Computed values

At the the study of a defect (r²SCAN, against HSE06's band edges, with one trapped carrier's self-interaction removed) level, Cd in an interstitial position in tantalum oxide nitride (TaON) [C2/m] shows a ΔE_f of the defect at midgap under optimal growth conditions for its formation of -0.19 eV and a ΔE_f of the interstitial (E_F at mid-gap, μ of the pure element) of -0.19 eV.
At the the study of a defect (r²SCAN+rVV10, against HSE06's band edges) level, a Bi substitutional on Se in InScSe2 [R-3m] shows a ΔE_f of the defect at midgap under optimal growth conditions for its formation of 0.78 eV.
According to the study of a defect (r²SCAN, against HSE06's band edges), a vanadium substitutional on Ga in ordered In0.25Ga0.75N [Cm] has a ΔE_f of the defect at midgap under optimal growth conditions for its formation of 0.23 eV and an E_form (lowest-energy defect site, midgap E_F, growth conditions favouring the defect) of 0.23 eV.
According to the study of a defect (r²SCAN, against HSE06's band edges), an Au substitutional on Cd in Cd2P4SiSn [I-4] has a ΔE_f of the defect at midgap under optimal growth conditions for its formation of 0.61 eV.
At the the study of a defect (r²SCAN, against HSE06's band edges, with one trapped carrier's self-interaction removed) level, an Al substitutional on Ge in olivine-type GeMg2S4 shows a ΔE_f of the defect at midgap under optimal growth conditions for its formation of 0.07 eV and an E_form (lowest-energy defect site, midgap E_F, growth conditions favouring the defect) of 0.07 eV.
At the the study of a defect (r²SCAN+rVV10, against HSE06's band edges) level, a C substitutional on As in AsBiCa3 [Pmmn] shows a ΔE_f of the defect at midgap under optimal growth conditions for its formation of 3.19 eV.
According to the study of a defect (r²SCAN, against HSE06's band edges), Ag in an interstitial position in Ge2HfO6 [C2/c] has a ΔE_f of the defect at midgap under optimal growth conditions for its formation of 0.30 eV and a ΔE_f of the interstitial (E_F at mid-gap, μ of the pure element) of 0.30 eV.
At the the study of a defect (r²SCAN+rVV10, against HSE06's band edges) level, a N substitutional on S in alpha-germanium(II) sulfide shows a ΔE_f of the defect at midgap under optimal growth conditions for its formation of 1.75 eV.
According to the study of a defect (r²SCAN, against HSE06's band edges), C in an interstitial position in ordered In0.125Ga0.875As [F-43m] has a ΔE_f of the defect at midgap under optimal growth conditions for its formation of 4.42 eV and a ΔE_f of the interstitial (E_F at mid-gap, μ of the pure element) of 4.42 eV.
At the the study of a defect (r²SCAN+rVV10, against HSE06's band edges) level, a Cu substitutional on Mg in AsMg2P3Sn2 [C2] shows a ΔE_f of the defect at midgap under optimal growth conditions for its formation of 0.68 eV and an E_form (lowest-energy defect site, midgap E_F, growth conditions favouring the defect) of 0.68 eV.
At the the study of a defect (r²SCAN, against HSE06's band edges) level, H in an interstitial position in lithium aluminium chloride (LiAlCl4) [P21/c] shows a ΔE_f of the defect at midgap under optimal growth conditions for its formation of 2.34 eV.
At the the study of a defect (r²SCAN, against HSE06's band edges) level, Au in an interstitial position in 2H-carborundum shows a ΔE_f of the defect at midgap under optimal growth conditions for its formation of 10.36 eV and a ΔE_f of the interstitial (E_F at mid-gap, μ of the pure element) of 10.36 eV.